Simulation summary

At the DFT-r2SCAN level, an In atom (bonded to 4 O; 3.06 Å from the defect) at interstitial H (charge +1; as a hydroxyl; nearest metals In at 2.5 Å, Ga at 2.5 Å, Zn at 2.9 Å, In at 2.9 Å and In at 3.1 Å) in In-Ga-Zn oxide (amorphous, 5:1:3 metal atomic ratio) (remark: such values missed their lab check, which had only other elements; a learned potential made the glass; includes a lasting rearrangement of the glass) shows a quadrupole coupling C_Q of ¹¹⁵In of 250 MHz and a field-gradient asymmetry η of 0.62. According to HSE06 ΔSCF on r2SCAN+rVV10 geometries, a Hf atom (in a molecule with no bond to the surface; bonded to 3 N and 5 C) of intact adsorbed HfCp(NMe2)3 on β-Si3N4 (0001) facet functionalized with NH2 at 6.0/nm² and NH at 6.0/nm² (surface concentration Γ = 0.67 nm⁻²) (remark: not checked against measurements; less sure for a transition metal in a compound) has a core-level Hf 4f7/2 binding-energy shift (relative to Hf bonded to 3 N and 5 C in gaseous HfCp(NMe2)3) of -0.71 eV. At the r2SCAN ΔSCF on r2SCAN+rVV10 geometries level, an O atom (in C9H24N3O3Zr; bonded to 2 O) of the adsorbed product of the step O-Zr(NEtMe)3* + O3 → O-Zr(NEtMe)2(NMeCHMe-OOOH)* (earlier: Zr(NEtMe)4 binds at O-H and loses NEtMe as HNEtMe) on low-cristobalite SiO2 (101) facet terminated by single silanols at 4.9/nm² (surface concentration Γ = 0.61 nm⁻²) (remark: not checked against measurements; the product may have lower forms) shows an initial-state part of the O 1s shift (relative to O bonded to 2 O in gaseous O3) of -4.40 eV. At the DFT-r2SCAN level, a Ga atom (bonded to 4 O; 2.31 Å from the defect) at interstitial H (charge +1; as a hydroxyl; nearest metals Ga at 2.3 Å, Zn at 2.3 Å, Ga at 2.4 Å, Ga at 2.5 Å and In at 2.8 Å) in amorphous In-Ga-Zn oxide (In:Ga:Zn = 1:4:1) (remark: not checked against measurements; a learned potential made the glass; without the cell's charged background, about 0.2 eV higher per unit of positive charge; with the core hole its sign may differ) shows an initial-state Ga 1s binding-energy shift (relative to its element's mean in the defect-free film) of -0.15 eV and an initial-state Ga 1s binding-energy shift (relative to the same atom without the defect) of 0.31 eV. According to ωB97M-V//ωB97X-D3(BJ), the gas-phase ligand-exchange reaction RhCl(PF3)2 + SiH(CH3)3 → RhH(PF3)2 + SiCl(CH3)3 has a Eckart tunneling factor at the highest transition state (100 °C) of 1, a Eckart tunneling factor at the highest transition state (200 °C) of 1, a Eckart tunneling factor at the highest transition state (300 °C) of 1 and a Eckart tunneling factor at the highest transition state (400 °C) of 1. According to r2SCAN+rVV10, FE PbZr0.5Ti0.5O3 (tetragonal, P4mm, (001) orientation) contacted on both sides by TiC(001) electrodes shorted together (17 cation planes thick, ending in (Zr,Ti)O2, ordered alloy, rock-salt TiC strained to fit the film, abrupt single-domain model) (remark: not checked against measurements) has a mean out-of-plane polar cation-anion offset in the bulk of 0.42 Å. According to RPBE//rev-vdW-DF2, an adlayer of PtCp on Pt(111) (1.69 nm² cell) (remark: not checked against measurements; at best metastable in rev-vdW-DF2; a forced packing, past saturation) has a mean formation energy per adsorbate (5.9 per nm², against Pt(s), CH4(g) and H2(g)) of 8.00 eV. According to r2SCAN with a full core hole, an O atom (neighbours In at 2.11 Å (which has 5 O), In at 2.15 Å (6 O), In at 2.23 Å (4 O), In at 2.38 Å (6 O); 1.89 Å from the defect) at an O vacancy (charge 0; the missing O was bonded to 3 In; nearest metals In at 2.1 Å, In at 2.2 Å, In at 2.8 Å, In at 3.6 Å and In at 3.6 Å) in In-Ga-Zn oxide (amorphous, 10:1:1 metal atomic ratio) (remark: such values missed their lab check; a learned potential made the glass; it may ionize in a larger cell; includes a lasting rearrangement of the glass) has a shift of the onset of the O K-edge absorption (relative to the same atom without the defect) of -0.41 eV and a shift of the centroid of the O K-edge absorption (relative to the same atom without the defect) of -0.04 eV. According to DD-RSH-CAM, Li replacing Zn in ordered inverse spinel Zn2SnO4 (P4122, tetragonal) (lattice site of multiplicity 4 and Wyckoff letter a, bonded to 6 O, bond lengths averaging 2.12 Å) has a distance from the Li atom to its nearest neighbour, O (charge +1) of 1.94 Å, a displacement of the Li atom from the lattice site (charge +1) of 0.29 Å, a distance from the Li atom to its nearest neighbour, O (charge 0) of 1.92 Å, a displacement of the Li atom from the lattice site (charge 0) of 0.32 Å, a distance from the Li atom to its nearest neighbour, O (charge -1) of 2.05 Å and a displacement of the Li atom from the lattice site (charge -1) of 0.04 Å. According to r2SCAN+rVV10, the GaN(0001) slab with F at three per four uppermost Ga atoms, after 3.8 N per nm² were each swapped for 3 F (1.05 nm² surface cell) (remark: a rebuilt layer, which a real surface needn't reach; the polar slab has an unscreened field) has a mean Bader charge (added F bonded to 2 Ga, with at least one of those over 0.6 Å above it) of -0.77 e and a mean F-Ga bond length (added F bonded to 2 Ga, with at least one of those over 0.6 Å above it) of 1.935 Å. At the PBEsol on r2SCAN+rVV10 geometries level, a (001)-oriented polar orthorhombic HfO2 film (space group Pca2_1) between two short-circuited RuAl(110) electrodes (8 cation planes thick, CsCl-type RuAl strained to fit the film, abrupt single-domain model, polarization counted from cubic fluorite, polarized from bottom to top, with one O moved from the film's outermost layer into the electrode at the top interface, one per 79 Å², neutral cell) (remark: the same calculation in r2SCAN+rVV10 missed its lab check) shows an energy to move that O into the electrode of 2.26 eV. At the DFT-r2SCAN level, a Ga atom (with a share of the trapped electrons; neighbours O at 1.84, 1.85 and 2.04 Å; nearest metal In at 2.71 Å; 2.52 Å from the defect) at interstitial H (charge -1; as a hydroxyl; nearest metals Ga at 2.4 Å, Ga at 2.5 Å, In at 3.1 Å, Ga at 3.3 Å and Ga at 3.3 Å) in In-Ga-Zn oxide (amorphous, 1:2:1 metal atomic ratio) (remark: not checked against measurements; a learned potential made the glass; metals trap two of the electrons, and in HSE06 such forms are almost never as stable as charge +1; includes a lasting rearrangement of the glass; without the cell's charged background, about 0.2 eV higher per unit of positive charge; with the core hole its sign may differ) shows an initial-state Ga 1s binding-energy shift (relative to its element's mean in the defect-free film) of -0.03 eV and an initial-state Ga 1s binding-energy shift (relative to the same atom without the defect) of -0.13 eV. According to HSE06 ΔSCF on r2SCAN geometries, Ta replacing Hf paired with Y replacing Hf in baddeleyite-type HfO2 (charge 0, atom: O with 1 Ta at 1.91 Å, 1 Hf at 2.16 Å and 1 Y at 2.22 Å, 1.9 Å from the defect) (remark: such values missed their lab check) has a core-level O 1s binding-energy shift (relative to the same site in the perfect crystal) of 0.12 eV and a core-level O 1s binding-energy shift (relative to the mean over O's sites in the perfect crystal) of -0.14 eV. At the RPBE//rev-vdW-DF2 level, WCl5(g) + 5/2 CH3CH2OH(g) → W(s) + 5/2 CH3CHO(g) + 5 HCl(g) (remark: this method missed its lab check, putting depositions too far uphill) shows an electronic reaction energy of 2.47 eV, a reaction free energy with each gas at 1 bar (200 °C) of -0.81 eV, a reaction free energy with each gas at 1 bar (300 °C) of -1.35 eV and a reaction free energy with each gas at 1 bar (400 °C) of -1.90 eV. According to LAK on r2SCAN geometries, ZnTe (F-43m) with In on 1.56% of the Zn sites (2.8×10²⁰ cm⁻³) (periodic array of neutral dopants, at the undoped r2SCAN+rVV10 lattice, no spin-orbit coupling) (remark: not checked against measurements) has a share of the conduction band edge on In of 8.2 % and a spin splitting of the conduction band edge (minority minus majority) of -0.077 eV. At the DD-PBE0 on HSE06 geometries level, Os on Al's site in wurtzite AlN (P63mc) (charge +2, spin 1/2, about Cs symmetry, nucleus: N with 1 Os at 1.88 Å and 3 Al at 1.95 to 1.98 Å, 1.88 Å from the atom with the most spin, mean of 2 alike) shows an isotropic ¹⁴N hyperfine coupling a of 0.17 MHz, an axial ¹⁴N hyperfine coupling b (A∥ = a + 2b) of 5.20 MHz, a quadrupole coupling eQVzz/h of ¹⁴N of 1.48 MHz and a net spin on the atom (in its Voronoi cell) of 0.086 electrons.